{"compound": "Mn12La", "space_group": "I4/mmm", "method": "r2SCAN+rVV10", "remark": "doubtful: it includes the strain energy of another functional's geometry", "formation energy [eV/atom]": 0.21}
{"compound": "HfCo6Ga5", "space_group": "Cmmm", "method": "r2SCAN meta-GGA", "net magnetic moment [μB/atom]": 0.27}